Simulation summary

| crystal | symmetry | method | volume [Å^3/atom] |
|---|---|---|---|
| Hf4NiGa5 | P4/m | DFT (PBE) | 17.4 |